Within r2SCAN+rVV10, NaVTeO6 [#143] is found to have a volume of 12.3 A^3/atom.
Within r2SCAN+rVV10 with independent particles and HSE06's gap, at long wavelengths, MgSnSeBr2 [#63] is found to have an independent-particle birefringence Δn in the long-wavelength limit of 0.086 and a static refractive index in the independent-particle approximation of 2.31.